Computed values

Crystal & Space group & Case & Theory & Remark & Result \\
\hline
ZrZnGa & F-43m & - & DFT-HSE06 & - & density of states within about 0.2 eV of the Fermi energy 0.415 states/eV per atom; Fermi velocity averaged over the Fermi surface 6.267 10⁵ m/s \\
Te$_2$Zr & R-3m & +0.5% biaxial strain in the (0001) plane & BEEF-vdW & - & density of states within about 0.2 eV of the Fermi energy 0.289 states/eV per atom; Fermi velocity averaged over the Fermi surface 4.131 10⁵ m/s; strain energy E$_s$ 0.162 meV atom⁻¹; mean in-plane stress σ$_∥$ (positive = tensile) 0.295 GPa \\
KSbSn & R3m & - & DFT (LDA) & - & computed smallest valence-to-conduction band gap at the same k-point 0.448 eV \\
ordered Ba$_{0.5}$Sr$_{0.25}$Ca$_{0.25}$ & P4mm & - & DFT-PBEsol & - & cell volume per atom 51.8 Å3/atom \\
La3In2Si & P-3m1 & - & MACE-MPA-0 (machine-learned potential) & - & elastic stiffness c44 16.69 GPa; polycrystalline Poisson's ratio ν (Hill average) 0.361; longitudinal sound speed in the polycrystalline material 3.424 km/s; transverse wave speed c$_T$ in a polycrystalline solid 1.597 km/s; elastic Debye temperature θ$_D$ 174.6 K \\
AsGa$_2$InP$_2$ & Imm2 & - & PET-OMAD-S (machine-learned potential) & without LO-TO splitting & highest phonon wavenumber at q = 0 (without LO–TO splitting) 357 cm⁻¹ \\
cubic ClCsO$_4$ & F-43m & - & DFT (LDA) & - & softest optical mode frequency at q = 0 (negative if unstable) 91.95 cm⁻¹ \\
GaAl2As3 & C2221 & - & DFT-PBEsol & doubtful & electron effective mass m* 0.14 m_0 \\